DFT results

Crystal & Space group & Functional & Electron effective mass mn* (density of states) [m0] & Effective DOS Nc (T = 300 K) [per cm³] & gap to the next-higher conduction band [eV] & Effective mass of holes [m0] & DOS effective mass m*_DOS (holes) [m0] & Effective density of states in the valence band at 300 K [per cm³] \\
\hline
K2AuH & Cmcm & r2SCAN+rVV10 & 1.1 & 2.9e+19 & 1.53 & 1.2 & 2.3 & 8.9e+19 \\